DFT results

AM05 predicts that Li2CrO3 (C2/m, monoclinic) (remark: not the ground state) has a net moment of 0.00 μB/atom. LDA gives MoVS3Se (P3m1, trigonal) a net moment of 0.00 μB/atom. PBE gives BaMnSb2 (I4/mmm, tetragonal) (-1.2% biaxial strain in the (001) plane) (remark: not the ground state) a net moment of 1.06 μB/atom. PBEsol gives Mn3GeC (Pm-3m, cubic) a net moment of 0.55 μB/atom. PBE gives ZrTi2Cr2N5 (R3m, rhombohedral) (+2% uniaxial strain along [0001]) a net moment of 0.45 μB/atom. r²SCAN predicts that NaLi2NiF6 (P21/c) has a net moment of 0.30 μB/atom. PBEsol gives nickel tantalate (P-1, triclinic) (-1% biaxial strain in the (001) plane) a net moment of 0.22 μB/atom. r²SCAN predicts that Na3CdNi2F9 (P4/mmm, tetragonal) has a net moment of 0.00 μB/atom. r²SCAN gives Ca2VRuO6 (P2_1/c, monoclinic) a net moment of 0.21 μB/atom. PBE predicts that MnNiAlSn (F-43m, cubic) has a net moment of 0.90 μB/atom. rev-vdW-DF2 gives MoReSe4 (R3m, rhombohedral) a net moment of 0.07 μB/atom. rSCAN predicts that CoFe (Pm-3m, cubic) (+2% uniaxial strain along [111], other dimensions held) has a net moment of 2.41 μB/atom. In the lab, unstrained CoFe (Pm-3m) shows a saturation moment per atom of 2.42 μB (ordered alloy). WC predicts that Re2CoSi (F-43m) (on the lattice of Mn2CoSi) has a net moment of 0.29 μB/atom. AM05 gives CuFePt2F12 (P-1) (-2.25% uniaxial strain along [100]) a net moment of 0.31 μB/atom. PBE predicts that Fe5NiO8 (R-3m, rhombohedral) (-0.5% biaxial strain in the (0001) plane) (remark: not the ground state; doubtful) has a net moment of 1.10 μB/atom. PBE predicts that ZrTi6Co3Pt18 (P-3m1, trigonal) has a net moment of 0.09 μB/atom. PBE gives Fe6Co (C2/m, monoclinic) (-0.8% biaxial strain in the (001) plane) a net moment of 2.31 μB/atom. PBEsol predicts that CuZrWO6 (P4_2nm, tetragonal) (+2% biaxial strain in the (110) plane, other dimensions held) (remark: doubtful) has a net moment of 0.11 μB/atom. PBE+U gives Co4Ga2O7 (P63/mmc) a net moment of 0.00 μB/atom. BLYP gives W4VN5 (I4/m, tetragonal) (at 3 GPa) (remark: doubtful) a net moment of 0.22 μB/atom. PBE predicts that SrCaRu2O6 (I-42m) (at 12 GPa) has a net moment of 0.29 μB/atom. optB86b-vdW gives MnFePt6 (P4/mmm) a net moment of 1.09 μB/atom. PBE predicts that SnReSe4 (P2/m, monoclinic) has a net moment of 0.17 μB/atom. r²SCAN gives MnTa (Cmmm, orthorhombic) a net moment of 0.49 μB/atom. optB88-vdW predicts that diiron silicide (P6_3/mmc, hexagonal) (at 3 GPa) has a net moment of 1.01 μB/atom. PBE gives MnFeNi2 (P4/mmm, tetragonal) a net moment of 0.00 μB/atom. rev-vdW-DF2 gives pyrochroite MnH2O2 (remark: not the ground state) a net moment of 1.00 μB/atom. B3LYP predicts that KCrS2 (R-3m) (-3.6% biaxial strain in the (0001) plane) has a net moment of 0.75 μB/atom. PBEsol predicts that CoGe2TeO6 (Fm-3m) has a net moment of 0.30 μB/atom. PBE predicts that CdCo3O4 (P3m1, trigonal) (remark: not the ground state) has a net moment of 1.12 μB/atom. LDA predicts that CrPt2CoO4 (P-1) has a net moment of 0.00 μB/atom. PBEsol predicts that Ba2OsInO6 (Fm-3m, cubic) (remark: not the ground state) has a net moment of 0.30 μB/atom.